Simulation summary

Ge3SeTe2 (Pmmn) / r2SCAN meta-GGA / computed band gap: 0.38 eV
Ca6In2O (calcium indium oxide) (Fm-3m) / AM05 / computed band gap: 0.00 eV